Calculations on the reaction Cu(CH3CH(CH2)CH3)* + H* → Cu* + CH3CH(CH3)CH3* on Al-terminated θ-CuAl2(001) with harmonic transition-state theory on rev-vdW-DF2 (remark: this method missed its lab check on barriers; the surface itself rearranges) yield a log10 of the backward rate constant in s⁻¹ (300 °C, per site at unit coverages) of 3.5.